DFT results

PET-OMAD-S+D3(BJ) (machine-learned potential) predicts that tetragonal sodium niobium oxide [P4/mbm, no. 127] (+1% biaxial strain in (100), no Poisson relaxation) has a strain energy per atom of 2.913 meV atom⁻¹ and an average of the two in-plane principal stresses (tension taken as positive) of 3.861 GPa.